Computed values

Sr4Nd4N2H7F7 in F-43m by DFT (r2SCAN) => ρ 4.93 g/cc, decomposition energy (negative if stable) 124 meV per atom
YCu2O4 in C2/c by r2SCAN+U => ρ 6.11 g/cc, decomposition energy (negative if stable) -43 meV per atom
Li12MnO7 in R-3m by r2SCAN+U => ρ 2.52 g/cc, decomposition energy (negative if stable) 3 meV per atom
CuGaGeP3 in Pmna by r2SCAN+rVV10 => ρ 4.33 g/cc, decomposition energy (negative if stable) 60 meV per atom, crystal binding energy relative to isolated atoms 3.86 eV per atom
Ag3GaSiO5 in C2/c by DFT (r2SCAN) => ρ 6.03 g/cc, decomposition energy (negative if stable) 83 meV per atom, crystal binding energy relative to isolated atoms 4.47 eV per atom
Sr2MnOS3 in P-1 by DFT (r2SCAN) => ρ 3.67 g/cc, decomposition energy (negative if stable) 74 meV per atom, crystal binding energy relative to isolated atoms 4.64 eV per atom
SnMo3SiN5 in P-31m by r2SCAN+rVV10 => ρ 6.84 g/cc, decomposition energy (negative if stable) 150 meV per atom, crystal binding energy relative to isolated atoms 5.65 eV per atom, electronic density of states at the Fermi level N(E_F) 0.10 per eV per atom
CoRu3 in P-3m1 by DFT (r2SCAN) => ρ 11.61 g/cc, decomposition energy (negative if stable) 82 meV per atom, crystal binding energy relative to isolated atoms 5.82 eV per atom, electronic density of states at the Fermi level N(E_F) 0.82 per eV per atom